## Gd-substituted SrTiO3 perovskite (2 Gd replacing Sr, 1 Sr vacancy, 4-f.u. cell), stress-free Pm cell, most stable ordering found, pseudocubic frame with a ≤ b ≤ c, single-domain state at 0 K, strain held fixed
DFT-PBEsol results
remark: the same calculation in r2SCAN+rVV10 missed its lab check; the cell is polar, so this may be a frozen ferroelectric's response; omits the quantum motion that keeps real SrTiO3 non-polar
average static dielectric constant: 61.1
static dielectric constant along a: 57.9
static permittivity εb: 34.3
static dielectric constant along c: 91.0

## an O vacancy in amorphous In-Zn oxide (In:Zn = 1:1), 162-atom sample no. 1
HISS results
remark: a learned potential made the glass; not checked against measurements; corrected for the glass's own relaxation
long-range migration enthalpy Em from the ground-state site, q = +2: 1.37 eV

## adsorbate-free Ir(111), B atom (bonded to 3 H, and to 3 Ir of the surface) of intact adsorbed BH3, adsorption density 0.98 nm⁻²
PBEsol ΔSCF on r2SCAN+rVV10 geometries results
remark: not checked against measurements; at best metastable, as a reacted form is lower
EB(B 1s) + Φ(adsorbate-free surface) − EB(B 1s of B bonded to 3 H in gas-phase BH3): -3.21 eV

## amorphous InGaO_x (In/Ga = 1/1), Ga atom (bonded to 4 O; 3.79 Å from the defect) at an O vacancy holding two H (charge +2; as one H on metal and a hydroxyl; the missing O was bonded to 1 In and 2 Ga; nearest metals Ga at 1.8 Å, Ga at 1.9 Å, In at 2.4 Å, Ga at 3.4 Å and In at 3.8 Å)
LAK on r2SCAN geometries results
remark: such values missed their lab check; a learned potential made the glass
gallium-71 quadrupolar coupling C_Q: 7.7 MHz

## rhombohedral AlLaO3 (R-3c), diffusion of oxygen-site nitrogen via oxygen vacancies, path: the lowest for long-range travel, charge +1
DFT-r2SCAN results
remark: rough, as the host's stress is far from linear; a rival form or path lies close; an unconfirmed saddle; not checked against measurements
activation volume for migration (positive when the barrier increases with pressure): 3.8 Å3
strain derivative of the migration barrier for biaxial strain in the (001) plane (tensile positive): -78 meV/%
min. dE_m/dε over orientations (uniaxial stress ∥ [100], tensile ε > 0): -72 meV/%
max. dE_m/dε over orientations (uniaxial stress ∥ [100], tensile ε > 0): 15 meV/%

## amorphous mixed oxide of indium, gallium and zinc in the atomic proportions 1:2:1, mean spectrum of 8 random O atoms, sample 2, generated by quenching, no defect introduced, smeared by 1 eV, energy axis anchored to the peak position measured for ZnO
r2SCAN with a full core hole results
remark: not checked against measurements; a learned potential made the glass
absolute height of the 1st of 2 peaks in the oxygen K-edge absorption spectrum: 0.90 Mb
absolute height of the 2nd of 2 peaks in the oxygen K-edge absorption spectrum: 0.84 Mb

## free-standing (011) slab of polar orthorhombic (Pca21) Hf0.5Zr0.5O2 with 8 cation layers, [001] polar axis, Hf and Zr on alternating atomic planes, coverage per 37 Å² of 1 OH⁻ (positive face) and 1 H⁺ (negative face)
r2SCAN+rVV10 results
remark: not checked against measurements
cation-plane spacing d(1–2), numbered inwards from the face at the positive end of the polarisation: 1.387 angstrom
cation-plane spacing d(2–3), numbered inwards from the face at the positive end of the polarisation: 1.979 angstrom
cation-plane spacing d(3–4), numbered inwards from the face at the positive end of the polarisation: 1.722 angstrom
cation-plane spacing d(4–5), numbered inwards from the face at the positive end of the polarisation: 1.841 angstrom
cation-plane spacing d(5–6), numbered inwards from the face at the positive end of the polarisation: 1.736 angstrom
cation-plane spacing d(6–7), numbered inwards from the face at the positive end of the polarisation: 1.877 angstrom

## gas-phase bond fission of BF2Cl yielding BF2 + Cl
CCSD(T)//ωB97X-D3(BJ) results
remark: not checked against measurements
bond dissociation energy (BDE) at 0 K: 5.21 eV

## polar orthorhombic (Pca21) Hf0.5Zr0.5O2 with Ge on 6.25% of the cation sites, stress-free, one quasi-random Hf15Zr15Ge2O64 cell, uniform polarization reversal through the tetragonal structure
r2SCAN+rVV10 results
average anion displacement during polarization switching, measured against the cations: 0.485 angstrom
average dynamical charge per anion along the switching path: -1.93 e

## reaction Ni(CO)4(g) + Al(CH3)3(g) → NiAl(s) + 3/2 C2H6(g) + 4 CO(g)
RPBE//rev-vdW-DF2 results
remark: this method missed its lab check, putting depositions too far uphill
ZPE-uncorrected reaction energy (electronic energies only): 0.51 eV
ΔG_rxn (200 °C, each gas at 1 bar): -1.47 eV
ΔG_rxn (300 °C, each gas at 1 bar): -1.87 eV
ΔG_rxn (400 °C, each gas at 1 bar): -2.26 eV

## monoclinic HfO2 (P21/c), vacancy of Hf, net spin 0 μB at charge -2 and 1 μB at charge -3, in a metastable form at charge -2
r2SCAN + one-dimensional multiphonon theory with HSE06 coupling results
remark: one charge is never the lowest (negative U); one vibration describes it poorly; the host also self-traps holes; from an extrapolated curve; other routes probably dominate; such values missed their lab check badly, and real capture can be far faster
σp (direct multiphonon, 300 K, q = -3): 1e-20 cm²

## gas-phase ion-pair formation e⁻ + Pt(acac) → Pt⁺ + acac⁻ + e⁻, acac: acetylacetonato
ωB97M-V//ωB97X-D3(BJ) results
remark: not checked against measurements; far from the other functionals; includes a large, rough spin-orbit shift
thermochemical threshold at 0 K: 8.75 eV

## free pair of neutral indium and platinum atoms, lowest-energy state found, separate α and β spatial orbitals
scalar-relativistic ωB97M-V results
remark: unlike r2SCAN's
number of excess majority-spin electrons at a distance of 0.5 Å: 3

## RhCl(CO)2* → Rh(CO)2* + Cl* on Al/Rh-terminated RhAl(110)
optB88-vdW//rev-vdW-DF2 results
remark: the same calculation in rev-vdW-DF2 missed its lab check; it probably has a faster way to split; no saddle was found on the path
forward barrier on the proposed reaction coordinate, measured from the adsorbed reactant: 0.14 eV
energy of the highest point on the proposed path relative to the gas-phase reactant: -3.15 eV

## amorphous InZnO_x (In/Zn = 5/1), metal atom (of those within 4 Å) whose 1s level changes most at an O vacancy (charge +2)
HSE06 on r2SCAN geometries results
remark: such values missed their lab check, which had only other elements; a learned potential made the glass; some sites aren't minima in HSE06; some sites include a lasting rearrangement of the glass
¹¹⁵In NMR quadrupolar coupling magnitude abs(C_Q), averaged over 7 In sites: 284 MHz
smallest ¹¹⁵In NMR quadrupolar coupling magnitude C_Q among 7 sites where the atom in question is indium: 152 MHz
highest absolute value of C_Q(¹¹⁵In) across 7 sites occupied by indium: 528 MHz
site-to-site variation in the absolute ¹¹⁵In quadrupole coupling constant C_Q (1σ, 7 indium sites): 119 MHz

## cation-codoped polar orthorhombic HfO2 containing Y (12.5% of cation sites) and Nb (12.5% of cation sites), fully relaxed, one Hf24Y4Nb4O64 SQS, uniform shift-across (SA) switching path through Pbcm, O passing through the cation planes
DFT-r2SCAN results
remark: not checked against measurements
ferroelectric switching energy barrier: 152.5 meV per formula unit
energy difference between the reversed and initial states at fixed dopant positions: 0.8 meV per formula unit
spontaneous polarisation along c, taken as half the switched charge: 69.4 μC/cm2

## a-InGaZnO4 (low density, 5.24 g/cc), O atom (neighbours Ga at 1.85 Å (which has 4 O), Ga at 1.88 Å (4 O), In at 2.23 Å (5 O); 2.75 Å from the defect) at interstitial H (charge -1; as H on metal; nearest metals In at 1.7 Å, Ga at 2.7 Å, Zn at 3.0 Å, Zn at 3.3 Å and Ga at 3.5 Å)
r2SCAN ΔSCF results
remark: not checked against measurements; a learned potential made the glass; usually not the lowest form at this charge; without the cell's charged background, about 0.2 eV higher per unit of positive charge
O 1s chemical shift in binding energy, referenced to the average of all O sites in the defect-free film: 0.46 eV

## wurtzite ZnO alloyed with Mg at 66.7% of the cation sites, (0001)-oriented film at -1% biaxial strain, single Mg32Zn16O48 special quasirandom structure, monodomain
DFT (LDA) results
remark: not checked against measurements
second-order elastic constant C11: 212 GPa
second-order elastic constant C12: 123 GPa
second-order elastic constant C13: 109 GPa
second-order elastic constant C33: 193 GPa
second-order elastic constant C44: 46 GPa

## α-SnO (P4/nmm), interstitial P
HSE06 + a hydrogenic model with r2SCAN's band mass results
remark: an unsure finite-size correction; a lower state may be missing; this method missed its lab check
(0/−) level relative to the valence band maximum: 0.11 eV
(0/−) level's depth below the conduction band minimum: 0.23 eV

## SiOC(CH3)(CHC(CH3)(O)) adsorbate on the Ni/Si-terminated (111) surface of NiSi
r2SCAN+rVV10//rev-vdW-DF2 results
remark: the same calculation in rev-vdW-DF2 missed its lab check; the surface itself rearranges
ΔE_form (ref. CH4(g), H2O(g), SiH4(g), H2(g)): 3.39 eV

## Si(100)-(2×1), with one Cl on each dimer atom, Si2H6 adsorbed, 1.18 nm² cell
ωB97M-V//r2SCAN+rVV10 results
remark: not checked against measurements; a lower, reacted state exists
energy of molecular adsorption, with negative values meaning bound: -0.28 eV

## O₂Si≡Si• centre near the SiO2/Si(001) interface, model 2, 0.9 Å into the amorphous SiO2 from interface 1, total charge 0, reaction: Si• + HF → Si-F + H
LC-ωPBE + transition-state theory with a kT/h prefactor results
remark: one path at one site in one model; a route with other bond changes is lower; the released atom ends up bonded, not free; an end point may not be fully relaxed; more than one step, with one saddle converged; the path dips below its start; not checked against measurements
common logarithm of the forward rate coefficient in s⁻¹, with zero-point correction, at 125 °C: 2.6
common logarithm of the forward rate coefficient in s⁻¹, with zero-point correction, at 400 °C: 7.0

## gas-phase dissociative electron attachment e⁻ + NbO(OMe)2 → NbO(OMe) + OCH3⁻
ωB97M-V//ωB97X-D3(BJ) results
remark: not checked against measurements
thermochemical threshold at 0 K: 3.38 eV

## ordered Si0.5Ge0.5 (F-43m), Ge recoil, E_PKA = 20.6 eV, one run, T = 0 K, 144 atoms, CN = 4 (Si), initial velocity along [1 0.08 0.09], 55° off the PKA→bonded neighbor vector, impact parameter b = 1.4 Å to Si 4.4 Å ahead
r2SCAN molecular dynamics results
displacement of the primary knock-on atom from its lattice site at 667.76 fs: 5.59 angstrom

## H2 on clean Cu2O(111), intact molecule, surface coverage 0.81 nm^-2
r2SCAN+rVV10 results
remark: distant slab atoms move, so it may depend on the cell's size; the surface is metastable, as it has a lower form
adsorbate charge state from Bader charge analysis (net charge, electron gain negative): 0.02 e
vacuum level shift ΔE_vac due to adsorption: -0.31 eV

## α-cristobalite SiO2(101) with 4.9 Si-H per nm², etch step (*O)3SiH + HF(g) + NH3(g) → (*O)3SiF + H2(g) + NH3(g) (HF replacing H, with NH3 as the proton's relay), simulation cell of 1.63 nm²
HSE06-D3(BJ)//r2SCAN+rVV10 with a CCSD(T) cluster correction results
remark: not checked against measurements
energy of co-adsorption of both molecules prior to reaction (exothermic negative): -0.79 eV
net energy change from isolated reactants to isolated products: -1.44 eV
reaction energy from separated reactants to adsorbed products: -1.70 eV
E_des (both gaseous products together): 0.26 eV

## thermal ALD of IrAl on Al/Ir-terminated IrAl(110) from Ir(C2H4)2Cp, then AlCl3, then H2, doses: 10 Pa for 2 s then 100 Pa for 10 s then 100 Pa for 10 s, with 5 s purges
a mean-field microkinetic model on r2SCAN+rVV10//rev-vdW-DF2 (worse than guessing on published processes) results
remark: this model missed its lab check; the model has no sink for the precursor's carbon, so any that stays limits growth; self-limited growth
net Al GPC at 400 °C: 1.5 atoms/nm²
net Ir GPC at 400 °C: 2.0 atoms/nm²

## gas-phase dissociation Ta(iPr)F4⁻ → Ta(iPr)F3 + F⁻
ωB97M-V//ωB97X-D3(BJ) results
remark: not checked against measurements
dissociation energy (T = 0 K): 3.69 eV

## a Ga vacancy with added 2 H near the interface of amorphous SiO2 on amorphous InGaZnO4, 2.6 Å into the amorphous InGaZnO4 from interface 1
DFT-HSE06 results
remark: one site in one model; shallow levels aren't counted; includes a wider rearrangement of the stack
stable defect charge at EF − EV = 0, with EV that of a-InGaZnO4: 4 e
q(EF = E_CBM), a-InGaZnO4: -1 e

## free pair of neutral carbon and iridium atoms, b = 0 trajectory on the lowest electronic state found, as a function of relative translational energy
scalar-relativistic CCSD(T) results
remark: not checked against measurements; lacks spin-orbit coupling, which matters here
distance of closest approach r0 at E = 1 eV: 1.268 angstrom
distance of closest approach r0 at E = 3 eV: 1.236 angstrom
distance of closest approach r0 at E = 10 eV: 1.155 angstrom
distance of closest approach r0 at E = 30 eV: 1.024 angstrom
distance of closest approach r0 at E = 100 eV: 0.835 angstrom

## clean ruthenium (0001) surface, reaction Ru(EtCp)(dmpd) → C14H19Ru* + H* (by C-H scission; Ru(EtCp)(dmpd) = (2,4-dimethylpentadienyl)(ethylcyclopentadienyl)ruthenium) at a full inhibitor layer of butylphosphonic acid (bound by BuPO3H2 → PC4H10O3* + ½ H2; 5.7 per nm²), cell footprint 1.57 nm², gas pressure set to 10 Pa
transition-state theory on rev-vdW-DF2//r2SCAN+rVV10 results
remark: not checked against measurements; a surface atom is drawn up, over an unknown barrier; from a constrained structure, not a true saddle; the reference layer relaxed to a lower form; with estimated vibrations
log10 of the forward rate constant from the adsorbed state (s⁻¹) at 250 °C: -59.6

## the gas-phase silylation AlH(CH3)2 + Si2Cl6 → Al(SiCl3)(CH3)2 + SiHCl3
PBE0-D3(BJ)//ωB97X-D3(BJ) results
remark: not checked against measurements; a far lower saddle may exist
enthalpy barrier at 298 K with respect to the free reactants on the singlet potential energy surface: 41.6 kJ mol⁻¹